Crystal; Space group; Case; Theory; Remark; ΔE_sub [eV]
PdNi; P-6m2; Au substituting for Ni, 1 in 18; PET-OMat-S (machine-learned potential); -; -0.11
tetragonal SnGeO₂; P4/nmm; F dopant on an O site (next to 4 Ge), sublattice concentration 1/16; LDA; doubtful: it includes the strain energy of another functional's geometry; 0.54
Ti2NbCN2; P3m1; Se substituting for C, 1 in 4; PET-OMAD-S (machine-learned potential); -; 2.62
GaAl5N4As2; P3m1; Si substituting for N (site 1 of 4), 1 in 16; PBE; doubtful; 3.79
trigonal WTaSe₄; P-3m1; As dopant on a Se site (site 4 of 4), sublattice concentration 1/24; LDA; doubtful: it includes the strain energy of another functional's geometry; 1.74
trigonal Sc₂Ge₂Te₅; P-3m1; Br dopant on a Te site (next to 6 Ge), sublattice concentration 1/20; PET-OMat-S (machine-learned potential); doubtful: it includes the strain energy of another functional's geometry; 0.09
NbReSi; P31m; Al substituting for Si (6-fold site), 1 in 9; PBEsol; doubtful: it includes the strain energy of another functional's geometry; 0.94
trigonal TiHfS₄; P-3m1; Sc dopant on a Ti site, sublattice concentration 1/4; r²SCAN+D3(BJ); -; -0.34